{"formula": "Sr2PtH4", "sg": "I4/mmm", "case": "neutral H vacancy (1-fold site), 35-atom cell", "xc": "DFT-r2SCAN", "net spin magnetization integrated over the cell [μB]": 1, "maximum site-projected spin moment [μB]": 0.098}
{"formula": "cubic ScTaRuFe", "sg": "F-43m", "case": "(110) facet, t_film = 8.7 Å", "xc": "DFT-r2SCAN", "work function Φ [eV]": 4.28}
{"formula": "InGa3Se3S", "sg": "R3m", "case": "Cd substituting for Ga (next to 1 Ga and 3 S), 1 in 12", "xc": "r2SCAN+D3(BJ)", "unit-cell parameter a [Å]": 3.811, "length of lattice vector c [Å]": 47.78, "average distance from the dopant site to its 4 nearest neighbors [Å]": 2.536, "relative change in mean atomic volume [%]": 0.334}
{"formula": "monoclinic NiBiF5", "sg": "C2/c", "xc": "DFT-r2SCAN", "remark": "not the ground state", "maximum site-projected spin moment [μB]": 1.767}